DFT results

Task: estimate the DFT-LDA result for Fe2Mn2PdNi (Cm, #8) (keeping the Fe2Pt2PdNi lattice).
Answer: average Mn-site bond length (12 nearest neighbors) 2.622 Å